Simulation summary

LAK on r²SCAN geometries gives InP (F-43m) with Sb on 3.12% of the P sites (6.1×10²⁰ cm⁻³) (periodic array of neutral dopants, at the undoped r2SCAN+rVV10 lattice, no spin-orbit coupling) (remark: not checked against measurements) an electron–dopant scattering potential (rms matrix element × cell volume) for states 0.93 Å⁻¹ apart and 0.90 eV from the band edge of 57 eV Å³.

HSE06 on r²SCAN geometries predicts that titanium-doped silicon (Fd-3m) with a substitutional dopant concentration of 7.7×10²⁰ cm⁻³ (1.56 at.%) (periodic array of neutral dopants, at the undoped r2SCAN lattice, no spin-orbit coupling) (remark: not checked against measurements) has an electron–dopant scattering potential (rms matrix element × cell volume) for states 0.58 Å⁻¹ apart and 0.04 eV from the band edge of 42 eV Å³.

HSE06 on r²SCAN geometries gives AlN (hexagonal, P63mc) with 2.78% Se occupancy on the N site (1.3×10²¹ cm⁻³) (periodic array of neutral dopants, at the undoped r2SCAN lattice, site symmetry m, no spin-orbit coupling) (remark: not checked against measurements) an electron–dopant scattering potential (rms matrix element × cell volume) for states 0.63 Å⁻¹ apart and 0.80 eV from the band edge of 40 eV Å³.

HSE06 on r²SCAN geometries predicts that InSb (F-43m) at a substitutional Sc doping level of 4.5×10²⁰ cm⁻³ (In-site dopant fraction x = 3.12%) (periodic array of neutral dopants, at the undoped r2SCAN+rVV10 lattice, no spin-orbit coupling) (remark: not checked against measurements) has an electron–dopant scattering potential (rms matrix element × cell volume) for states 0.83 Å⁻¹ apart and 0.74 eV from the band edge of 130 eV Å³.

TASK on r²SCAN geometries gives MgZnO2 (Pmc21) with Ta on 6.25% of the Mg sites (1.3×10²¹ cm⁻³) (ordered alloy, periodic array of neutral dopants, at the undoped r2SCAN lattice, site symmetry 1, no spin-orbit coupling) (remark: not checked against measurements; another form is close in energy, and other methods may prefer it) an electron–dopant scattering potential (rms matrix element × cell volume) for states 0.74 Å⁻¹ apart and 1.26 eV from the band edge of 71 eV Å³.

LAK on r²SCAN geometries predicts that I-doped β-Ga2O3 (C2/m, 5.56% of O sites substituted, 3.2×10²¹ cm⁻³) (periodic array of neutral dopants, site beside 3 Ga (1 of them tetrahedral), at the undoped r2SCAN lattice, no spin-orbit coupling) (remark: not checked against measurements) has an electron–dopant scattering potential (rms matrix element × cell volume) for states 0.87 Å⁻¹ apart and 1.74 eV from the band edge of 72 eV Å³.

r2SCAN predicts that cubic SrTiO3 (Pm-3m) with Nb/(Nb+Ti) = 12.5% (2.1×10²¹ cm⁻³) (periodic array of neutral dopants, at the undoped r2SCAN lattice, no spin-orbit coupling) (remark: not checked against measurements; forms that distort the whole host were lower) has an electron–dopant scattering potential (rms matrix element × cell volume) for states 0.80 Å⁻¹ apart and 0.09 eV from the band edge of 37 eV Å³.

TASK on r²SCAN geometries predicts that Si3Ge (P-4m2) with Bi on 3.12% of the Ge sites (3.8×10²⁰ cm⁻³) (ordered alloy, periodic array of neutral dopants, at the undoped r2SCAN lattice, no spin-orbit coupling) (remark: not checked against measurements) has an electron–dopant scattering potential (rms matrix element × cell volume) for states 0.57 Å⁻¹ apart and 0.21 eV from the band edge of 83 eV Å³.

TASK on r²SCAN geometries predicts that anatase TiO2 (I41/amd) with Sn on 6.25% of the Ti sites (1.8×10²¹ cm⁻³) (periodic array of neutral dopants, at the undoped r2SCAN lattice, no spin-orbit coupling) (remark: not checked against measurements) has an electron–dopant scattering potential (rms matrix element × cell volume) for states 0.66 Å⁻¹ apart and 0.12 eV from the band edge of 53 eV Å³.

TASK on r²SCAN geometries predicts that ZnTe (F-43m) at a substitutional Ga doping level of 2.8×10²⁰ cm⁻³ (Zn-site dopant fraction x = 1.56%) (periodic array of neutral dopants, at the undoped r2SCAN+rVV10 lattice, no spin-orbit coupling) (remark: not checked against measurements) has an electron–dopant scattering potential (rms matrix element × cell volume) for states 0.90 Å⁻¹ apart and 0.42 eV from the band edge of 75 eV Å³.

HSE06 on r²SCAN geometries gives O-substituted 4H-SiC (P63mc, 6.25% of Si atoms replaced, dopant density 3.0×10²¹ cm⁻³) (periodic array of neutral dopants, site beside 4 C (quasi-cubic), at the undoped r2SCAN lattice, site symmetry m, no spin-orbit coupling) (remark: not checked against measurements; the structure may be peculiar to so small a cell; another form is close in energy, and other methods may prefer it) an electron–dopant scattering potential (rms matrix element × cell volume) for states 1.18 Å⁻¹ apart and 0.00 eV from the band edge of 35 eV Å³.

LAK on r²SCAN geometries gives GaN (P63mc) with Zr on 6.25% of the Ga sites (2.7×10²¹ cm⁻³) (periodic array of neutral dopants, at the undoped r2SCAN lattice, no spin-orbit coupling) (remark: not checked against measurements; dopant states pin the Fermi level, so the carrier count is an estimate) an electron–dopant scattering potential (rms matrix element × cell volume) for states 0.61 Å⁻¹ apart and 1.21 eV from the band edge of 25 eV Å³.